First-principles data

We ran r2SCAN+rVV10 on GaSnBiTe (space group R3m) and found that its average Bader charge of Ga is 0.50 e, its average Bader charge of Sn is 0.12 e, its average Bader charge of Bi is -0.09 e and its average Bader charge of Te is -0.53 e.
We ran r2SCAN meta-GGA on MgTeO3 (space group Pnma) and found that its electron effective mass along b is 0.67 m_0, its c-axis electron effective mass is 1.5 m_0 and its effective electron mass in the a direction is 2.3 m_0.
We ran r2SCAN meta-GGA on Zr2Be17 (space group R-3m) and found that its Zr 4d partial density of states at the Fermi level per eV per Zr atom is 0.47.
When FeIrS4 (space group P21/c) is calculated with r2SCAN meta-GGA, the Fe magnetic moment is 0.34 μ_B.
When BaSr2F8 (space group Cm) is calculated with r2SCAN shifted to the HSE06 gap, the index of refraction at 45° to the a-axis for a wavelength of 589 nm is 1.49, the refractive index n along [010] at λ = 589 nm is 1.71 and the refractive index at 589 nm at 39° to the c axis is 1.75.
We ran r2SCAN+U on Li4PbNiO6 (space group C2) and found that its electron band mass is 1.70 m_0.
We ran r2SCAN+rVV10 on ordered PbTe0.5Se0.5 (space group R-3m) and found that its electron mass m* in the basal (ab) plane is 0.18 m_0 and its c-axis electron effective mass is 0.15 m_0.
We ran r2SCAN with spin–orbit coupling on C6H11AlCl2O (space group P-1) and found that its valence-band spin splitting is 0.00 meV, its linear-in-k valence-band spin-splitting parameter is 0.00 eV Å, its conduction band spin-splitting energy is 0.00 meV and its spin-splitting parameter α of the conduction band is 0.00 eV Å.
We ran r2SCAN+rVV10 on K4PdAs2S8 (space group P-1) and found that its electron band mass is 1.60 m_0.
We ran r2SCAN meta-GGA on SrZnAl3 (space group I-4m2) and found that its n(Zn 3d) per atom summed over filled states is 9.9, its Zn 3d-band center vs. EF (occupied states) is -7.47 eV, its n(Al 3p) per atom summed over filled states is 2.7 and its Al 3p-band center vs. EF (occupied states) is -2.69 eV.
We ran r2SCAN meta-GGA on Y2CuGe3 (space group Pmm2) and found that its Vzz at the Cu nucleus is 0.86 ×10²¹ V/m², its quadrupole asymmetry parameter for copper is 0.27, its abs(CQ) for Cu is 4.58 MHz and its max. NQR freq. (Cu) is 2.32 MHz.
We ran r2SCAN meta-GGA on Ba2Sr6Ag (space group Fm-3m) and found that its ħω_p is 1.67 eV, its Fermi-surface rms average of vF is 2.26 ×10⁵ m/s, its resistivity–mean free path product (ρλ) is 44.6 ×10⁻¹⁶ Ω m² and its spin polarisation of the current is 36 %.